Calculations on O_i point defect near the interface of a-Al2O3 on a-In3GaZn2O8 (6.2 Å into the amorphous In3GaZn2O8 layer from interface #2, charge-+2 geometry bonded to 1 In + 2 O, charge--2 geometry bonded to 2 In + 1 Zn) with HISS (remark: one site in one model; a metastable level in HSE06; not converged with the cell's size; the same calculation in HSE06 missed its lab check) yield a thermodynamic charge-state transition energy (+2/+1) measured from the valence band top of amorphous In3GaZn2O8 of 1.50 eV. Calculations on O_i point defect near the interface of a-HfO2 on a-In3GaZn2O8 (located 0.3 Å from interface 2 within a-In3GaZn2O8, at q = 0 bonded to 1 Hf + 1 In + 1 O, at q = -2 bonded to 2 Hf + 1 In) with TASK (remark: one site in one model; the glass itself may hold the carrier; its depth differs with its charge; the same calculation in HSE06 missed its lab check) yield a thermodynamic charge-state transition energy (0/-2) measured from the valence band top of amorphous In3GaZn2O8 of 1.25 eV.